First-principles data

compound & space group & case & method & d_min(Cd–X) in bulk, X = any neighboring atom, charge state -1 [Å] & Lowdin charge of Cd, bulk defect in charge state -1 [e] \\
\hline
AlN & #186 & Cd_Al at a c-type screw threading dislocation, pure screw, b = [0001] along its own line, minimum-energy core found, single defect in a cell 10.0 Å long along the line & r²SCAN & 2.17 & 1.56 \\
GaSb & #216 & substitutional Cd on the Ga site at the Ga-core 90° Shockley partial, Burgers vector 1/6⟨112⟩, line along ⟨110⟩, glide plane (111), core structure: glide set, with the double-period reconstruction, one defect per 17.3 Å of line & r²SCAN & 2.75 & 1.20 \\